* indium gallium oxide (amorphous, 2 In per 1 Ga), 13 non-hydroxyl O atoms (those within 4 Å of the defect) at interstitial H (charge +1; as a hydroxyl; nearest metals In at 2.5 Å, In at 2.6 Å, In at 2.7 Å, In at 2.7 Å and Ga at 3.2 Å): r2SCAN (remark: not checked against measurements; a learned potential made the glass; without the cell's charged background, about 0.2 eV higher per unit of positive charge) initial-state ⟨E_B(defect) − E_B(no defect)⟩ for the O 1s level of the same atoms 0.02 eV